Task: estimate the DFT-LDA result for HgAlInS2Se2 [C2].
Answer: calculated maximum gap around the Fermi energy 1.104 eV and calculated HOMO-LUMO gap 1.104 eV

Q: What does PBE+D3(BJ) give for the (100) face of Ga$_3$AsSb$_2$ [I$\bar{4}$m2, No. 119] (thickness t = 8.4 Å)?
A: The ionization energy is 4.50 eV.

Q: What does DFT (PBEsol) give for Ti4Ni4PtGeSi2 [Pm] (remark: doubtful: the average over energy may be far from the value at the Fermi level itself, and can even change the other way)?
A: The electronic density of states near the Fermi level (within about 0.4 eV) is 0.719 states/eV per atom.

Q: What does RPBE give for the (001) surface of Ti2N [I41/amd] (8.7 Å film)?
A: The electronic density of states near the Fermi level (within about 0.2 eV) is 0.528 states/eV per atom.

Q: What does DFT (PBEsol) give for Ac$_3$La [Pm$\bar{3}$m, No. 221]?
A: The electronic density of states near the Fermi level (within about 0.4 eV) is 1.643 states/eV per atom, the maximum zone-centre phonon frequency ω$_{max}$ of the modelled cell is 89.15 cm⁻¹ and the mixing energy relative to Ac and La in the Fm$\bar{3}$m structure is 9.106 meV atom⁻¹.

Q: What does RPBE give for PbSiGe$_2$ [Cm, No. 8]?
A: The electronic density of states near the Fermi level (within about 0.4 eV) is 0.143 states/eV per atom.

Task: estimate the DFT (PBE) result for ordered Cs$_{0.5}$Rb$_{0.5}$MgBr$_{1.5}$I$_{1.5}$ [P$\bar{6}$m2, No. 187] (remark: doubtful: it includes the strain energy of another functional's geometry).
Answer: mixing enthalpy with respect to P$\bar{6}$m2 Cs$_2$Mg$_2$Br$_3$I$_3$ and P$\bar{6}$m2 Rb$_2$Mg$_2$Br$_3$I$_3$ 0.912 meV atom⁻¹

Q: What does DFT (PBE) give for a film with its surfaces parallel to the (110) planes of CoFe (thickness ~8 Å, Mo replacing the outermost Co atoms)?
A: The electronic density of states near the Fermi level (within about 0.2 eV) is 1.244 states/eV per atom, the spin polarization P close to the Fermi level is -25.90 % and the largest atomic spin magnetic moment is 2.435 μB.

Q: What does PET-MAD-S 1.6 (machine-learned potential) give for the (10$\bar{1}$0) face of tantalum(III) nitride [P$\bar{6}$2m, No. 189] (thickness t = 7.6 Å)?
A: The surface formation energy is 2.87 J m⁻².

In the lab, WC (P-6m2) shows a work function of 4.3 eV (approximate value).
Task: estimate the DFT (PBE) result for the (11$\bar{2}$0) face of tungsten monocarbide [P6$_3$mc, No. 186] (thickness t = 9.4 Å).
Answer: work function 4.55 eV

Task: estimate the DFT (PBEsol) result for CdK$_4$As$_2$ [R$\bar{3}$m, No. 166].
Answer: calculated maximum gap around the Fermi energy 0.640 eV and calculated HOMO-LUMO gap 0.640 eV

Q: What does HSE06 hybrid DFT give for the (010) face of PtZrSi [Pnma, No. 62] (thickness t = 7.8 Å)?
A: The calculated band gap E$_g$ is 0.00 eV.

Q: What does DFT (PBEsol) give for aluminum-site germanium (Ge$_{\mathrm{Al}}$) in AlCuSi$_2$O$_6$ [C2/c, No. 15] (on 1 of 4 sublattice sites)?
A: The calculated maximum gap around the Fermi energy is 1.300 eV and the calculated HOMO-LUMO gap is 0.539 eV.

Task: estimate the MACE-MPA-0 (machine-learned potential) result for VNiSi [F-43m].
Answer: incompressibility 168 GPa

Q: What does PBE+D3(BJ) give for a 2D sheet of ordered WS$_{0.5}$Se$_{1.5}$ [P2/m, No. 10] (1L)?
A: The electron band mass is 0.48 m0.

Task: estimate the DFT-LDA result for the (001) face of B1 scandium(III) nitride (thickness t = 11.3 Å).
Answer: work function 3.80 eV

Task: estimate the MACE-MPA-0 (machine-learned potential) result for ScLaSi$_2$O$_7$ [C2, No. 5].
Answer: incompressibility 133 GPa

Q: What does MS2 give for Li2PdAl [F-43m] (remark: doubtful)?
A: The electronic density of states near the Fermi level (within about 0.4 eV) is 0.376 states/eV per atom.

Task: estimate the vdW-DF-cx result for the (010) face of lanthanum nickel dicarbide [Amm2, No. 38] (thickness t = 9.1 Å).
Answer: electronic density of states near the Fermi level (within about 0.2 eV) 0.471 states/eV per atom

Experimentally, InAs (F-43m) has a surface energy of 0.43 J/m² (single crystal, (110) face, indentation).
Task: estimate the r2SCAN meta-GGA result for the (001) face of indium monoarsenide [Pa$\bar{3}$, No. 205] (thickness t = 3.7 Å).
Answer: surface formation energy 0.32 J m⁻²

Q: What does r2SCAN meta-GGA give for RhRu$_2$ [C2/m, No. 12]?
A: The electronic density of states near the Fermi level (within about 0.2 eV) is 0.938 states/eV per atom.

Task: estimate the r2SCAN meta-GGA result for the neutral aluminum vacancy (V$_{\mathrm{Al}}$) (site 3 of 3) in Al$_6$WTi [Cmmm, No. 65] (supercell size: 32 atoms).
Answer: electronic density of states near the Fermi level (within about 0.4 eV) 0.340 states/eV per atom

Q: What does PBE+D3(BJ) give for a 2D sheet of ordered Ta$_{0.5}$Nb$_{0.5}$S$_2$ [P2/m, No. 10] (1L)?
A: The calculated band gap E$_g$ is 0.00 eV.

Task: estimate the r2SCAN meta-GGA result for phosphorus-site selenium (Se$_{\mathrm{P}}$) in Al$_2$NP [R$\bar{3}$m, No. 166] (on 1 of 7 sublattice sites).
Answer: electronic density of states near the Fermi level (within about 0.4 eV) 0.162 states/eV per atom